First-principles data

Within r2SCAN on HSE06 geometries, the sulfur–tungsten complex (S_O–W_Hf) in m-hafnium oxide (charge +1, spin 1/2, on the O site with 4 Hf at a mean 2.20 Å, about C1 symmetry, nucleus: S with 1 W at 2.27 Å and 3 Hf at 2.44 to 2.50 Å, part of the defect, 2.27 Å from the atom with the most spin) (remark: the isotropic part lacks core polarization) is found to have a ³³S Fermi contact hyperfine coupling of -6.30 MHz and a ³³S anisotropic hf interaction constant b (A_parallel = a_iso + 2b) of 2.77 MHz.